Calculated properties

pristine TiN(100), reaction [C4H9S]* + Mo(MeCp)(CO)2(NO) → [C4H9S]Mo(MeCp)(CO)(NO)* + CO (Mo(MeCp)(CO)2(NO) = dicarbonyl(methylcyclopentadienyl)(nitrosyl)molybdenum) at a full inhibitor layer of butanethiol (bound by BuSH → C4H9S* + ½ H2; 5.6 per nm²), 1.78 nm² cell by optB88-vdW//r²SCAN+rVV10 (remark: not checked against measurements; from a constrained structure, not a true saddle; the reference layer relaxed to a lower form) -> surface reaction barrier starting from the adsorbed state 4.45 eV
amorphous MoO3 with 4.1 OH per nm² (a model of molybdenum's native oxide), carrying the product of Ru(dmbd)(CO)3 → Ru(dmbd)(CO)2* + CO, reaction Ru(dmbd)(CO)2* + H2 → Ru(dmbd)(CO)(H2)* + CO, 1.46 nm² cell by optB88-vdW//r²SCAN+rVV10 (remark: not checked against measurements; from a constrained structure, not a true saddle; its electronic state is in doubt; one patch of a glass that a learned potential made; the precursor's own reaction is doubtful) -> surface reaction barrier starting from the adsorbed state 1.08 eV, energy of the transition state with respect to the separated reactants 1.17 eV
amorphous Al2O3 with 7.2 × 10¹⁴ F atoms/cm², reaction HfCl4 → HfCl3* + Cl* at a full inhibitor layer of aniline (bound by aniline → aniline*; 0.9 per nm²), 1.11 nm² cell, gas at 10 Pa by transition-state theory on ωB97M-V//r²SCAN+rVV10 (remark: not checked against measurements; in the adsorbed product the ligand only bridges to the surface; one patch of a glass that a learned potential made; the product can fall back, so it assumes a further step that takes 1 s; the slab has a lower form; with estimated vibrations) -> log10 of the net rate per site in s⁻¹ at 150 °C, for this reaction in the absence of competing ones -0.9, log10 of the net rate per site in s⁻¹ at 250 °C, for this reaction in the absence of competing ones -1.0, log10 of the net rate per site in s⁻¹ at 350 °C, for this reaction in the absence of competing ones -2.7
clean Cu(111) surface, reaction MoO2(acac)2 → MoO(acac)2* + O* (MoO2(acac)2 = bis(acetylacetonato)dioxomolybdenum), 1.48 nm² cell, gas at 10 Pa by transition-state theory on rev-vdW-DF2//r²SCAN+rVV10 (remark: this method missed its lab check on sticking probabilities; the path was followed in a higher electronic state; the product can fall back, so it assumes a further step that takes 1 s; with estimated vibrations) -> log10 of the net rate per site in s⁻¹ at 150 °C, for this reaction in the absence of competing ones -12.0, log10 of the net rate per site in s⁻¹ at 250 °C, for this reaction in the absence of competing ones -12.4, log10 of the net rate per site in s⁻¹ at 350 °C, for this reaction in the absence of competing ones -13.1, log10 of the net rate per site in s⁻¹ at 450 °C, for this reaction in the absence of competing ones -13.6
amorphous SiO2 surface bearing 4.1 OH groups per nm², reaction [C8H18O3P]* + Mo(CO)6 → [C8H18O3P]Mo(CO)5* + CO at a full inhibitor layer of octylphosphonic acid (bound by OctPO3H2 + OH* → PC8H18O3* + H2O; 4.1 per nm²), 1.45 nm² cell by HSE06-D3(BJ)//r²SCAN+rVV10 (remark: not checked against measurements; a higher saddle may lie on the way; one patch of a glass that a learned potential made; the slab has a lower form) -> energy of the transition state with respect to the separated reactants 2.88 eV, surface reaction barrier starting from the adsorbed state 3.41 eV
amorphous HfO2 with 6.7 × 10¹⁴ F atoms/cm², reaction F* + HfCl4 → Cl* + HfFCl3 at a full inhibitor layer of aniline (bound by aniline → aniline*; 3.3 per nm²), less one molecule per cell,, 1.19 nm² cell, gas at 10 Pa by transition-state theory on rev-vdW-DF2//r²SCAN+rVV10 (remark: not checked against measurements; one patch of a glass that a learned potential made; the slab has a lower form; with estimated vibrations) -> log10 of the net rate per site in s⁻¹ at 150 °C, for this reaction in the absence of competing ones 4.2, log10 of the net rate per site in s⁻¹ at 250 °C, for this reaction in the absence of competing ones 4.1, log10 of the net rate per site in s⁻¹ at 350 °C, for this reaction in the absence of competing ones 4.1
unpassivated (010)-oriented NiSi (Pnma axes, with b the smallest lattice constant), MoCl5 adsorbed on a full inhibitor layer of butanethiol (bound by BuSH → C4H9S* + H*; 4.4 per nm²), 1.13 nm² cell by optB88-vdW//r²SCAN+rVV10 (remark: not checked against measurements; the adsorbed precursor is ionized, so this holds only at about one per cell; the slab has a lower form) -> molecular adsorption energy, E(surface + molecule) − E(surface) − E(molecule) -1.61 eV
clean W(110) surface, reaction Y(MeCp)3 → C18H20Y* + H* (by C-H scission; Y(MeCp)3 = tris(methylcyclopentadienyl)yttrium), 1.13 nm² cell by r²SCAN+rVV10 (remark: crowded by its periodic images) -> d_TS(C–H) of the bond cleaved in the reaction 1.45 Å, lower limit on the imaginary-mode wavenumber at the TS 878 cm-1, zero-point vibrational energy (ZPVE) correction to the transition-state energy vs separated reactants -0.30 eV
a-Si3N4 with 4.3 F/nm² and 4.3 NH/nm², reaction F* + Hf(NEtMe)4 → NEtMe* + HfF(NEtMe)3 (Hf(NEtMe)4 = tetrakis(ethylmethylamido)hafnium), 1.16 nm² cell, gas at 10 Pa by transition-state theory on rev-vdW-DF2//r²SCAN+rVV10 (remark: this method missed its lab check on sticking probabilities; crowded by its periodic images; its edge-sharing tetrahedra may be unusually reactive; one patch of a glass that a learned potential made; the slab has a lower form; with estimated vibrations) -> log10 of the net rate per site in s⁻¹ at 150 °C, for this reaction in the absence of competing ones -5.0, log10 of the net rate per site in s⁻¹ at 250 °C, for this reaction in the absence of competing ones -5.1, log10 of the net rate per site in s⁻¹ at 350 °C, for this reaction in the absence of competing ones -5.1, log10 of the net rate per site in s⁻¹ at 450 °C, for this reaction in the absence of competing ones -5.1
amorphous Ta2O5 surface bearing 4.7 OH groups per nm², reaction [C4H10O3P]* + Ru(tmm)(CO)3 → [C4H10O3P]Ru(tmm)(CO)2* + CO (Ru(tmm)(CO)3 = tricarbonyl(trimethylenemethane)ruthenium) at a full inhibitor layer of butylphosphonic acid (bound by BuPO3H2 + OH* → PC4H10O3* + H2O; 4.7 per nm²), less one molecule per cell,, 1.27 nm² cell by rev-vdW-DF2//r²SCAN+rVV10 (remark: not checked against measurements; one patch of a glass that a learned potential made; the reference layer relaxed to a lower form; the slab has a lower form) -> adsorbed-product state energy with respect to the isolated reactants 1.48 eV
clean Ru(0001) surface, reaction Ru(EtCp)2 → C14H17Ru* + H* (by C-H scission; Ru(EtCp)2 = bis(ethylcyclopentadienyl)ruthenium) at a full inhibitor layer of pinacolborane (bound by HBpin → BC6H12O2* + ½ H2; 2.5 per nm²), less one molecule per cell,, 1.57 nm² cell by r²SCAN+rVV10 (remark: an unconfirmed saddle) -> transition-state C–H distance (reacting atoms) 1.42 Å, transition-state H–Ru distance (reacting atoms) 1.67 Å, transition-state C–Ru distance (reacting atoms) 2.09 Å
amorphous Si2N2O slab bearing NH2 (1.7 nm⁻²), OH (3.4 nm⁻²) and NH (3.4 nm⁻²), methoxo(methyl)bis(methylcyclopentadienyl)hafnium adsorbed, 1.18 nm² cell by r²SCAN+rVV10 (remark: not checked against measurements; one patch of a glass that a learned potential made; the slab has a lower form) -> molecular adsorption energy, E(surface + molecule) − E(surface) − E(molecule) -1.14 eV